{"compound": "tetragonal RuSb2O6", "space_group": "P42/mnm", "method": "r2SCAN meta-GGA", "calculated bandgap [eV]": 0.00}
{"compound": "PbBiBS4", "space_group": "P21", "method": "HSE06 hybrid DFT", "calculated bandgap [eV]": 2.60}
{"compound": "monoclinic RbPaI6", "space_group": "C2/m", "method": "HSE06 hybrid DFT", "calculated bandgap [eV]": 2.35}
{"compound": "monoclinic AgPH2Se2", "space_group": "C2/m", "method": "HSE06 hybrid DFT", "calculated bandgap [eV]": 2.13}
{"compound": "tetragonal Fe2RhO6", "space_group": "P42/mnm", "method": "HSE06 hybrid DFT", "calculated bandgap [eV]": 0.00}
{"compound": "trigonal BaCeV2O8", "space_group": "P-3m1", "method": "r2SCAN meta-GGA", "calculated bandgap [eV]": 2.18}
{"compound": "monoclinic KTlBe2F8", "space_group": "C2/m", "method": "HSE06 hybrid DFT", "calculated bandgap [eV]": 5.14}
{"compound": "SrAu2", "space_group": "P6/mmm", "method": "HSE06 hybrid DFT", "calculated bandgap [eV]": 0.00}